DFT results

crystal  case  method  remark  result
amorphous InGaZnO4 generated with a cooling rate of 270 K/ps  Ga atom (bonded to 4 O; 3.78 Å from the defect) at an O vacancy (charge 0; the missing O was bonded to 1 In, 1 Ga and 2 Zn; nearest metals Ga at 1.5 Å, In at 1.9 Å, Zn at 2.2 Å, Zn at 2.5 Å and In at 3.5 Å)  HSE06 on r2SCAN geometries  such values missed their lab check; a learned potential made the glass; the sign means little, as η is near 1  quadrupole coupling C_Q of ⁷¹Ga -16.1 MHz
reaction of adsorbed Al(N(CH3)2) with adsorbed H to form adsorbed Al and adsorbed HN(CH3)2 on the Al/Ni-terminated NiAl(110) surface  -  harmonic transition-state theory on optB88-vdW//rev-vdW-DF2  the same calculation in rev-vdW-DF2 missed its lab check on barriers; the saddle is only one stage's, and another may be higher; DFT didn't follow the whole path  log10 of the forward rate constant in s⁻¹ (200 °C, per site at unit coverages) -1.6; log10 of the forward rate constant in s⁻¹ (300 °C, per site at unit coverages) 0.8; log10 of the forward rate constant in s⁻¹ (400 °C, per site at unit coverages) 2.6; log10 of the backward rate constant in s⁻¹ (300 °C, per site at unit coverages) 8.1